| Crystal | Space group | Method | Remark | Mean electron effective mass [m_e] |
|---|---|---|---|---|
| AlAs4Ga3InP | Cm | DFT-PBEsol | - | 0.05 |
| As6B7N | I-4m2 | GFN1-xTB (tight binding) | - | 0.31 |
| Li2S4ScY | P2/m | DFT-PBEsol | doubtful | 0.51 |
| BiCs2I6In | R-3 | DFT-PBEsol | - | 0.11 |
| Br3Cl4IN4 | P-1 | HSE06+D3(BJ) | - | 1.95 |
| Ca2O5Zn3 | R-3m | BLYP | - | 0.31 |
| AsNbO4 | I41/a | DFT (LDA) | - | 0.72 |
| As3BiSiSnZn2 | P1 | DFT (r2SCAN) | - | 0.04 |
| Ge5S4Te | R-3m | hybrid DFT (HSE06) | doubtful | 0.12 |
| Na2ScCl5 | P4/mmm | DFT-PBEsol | doubtful | 2.98 |
| MgO5SiSn | Cc | DFT-PBEsol | - | 0.38 |
| CsNaSn2O3 | C2 | DFT (LDA) | - | 0.64 |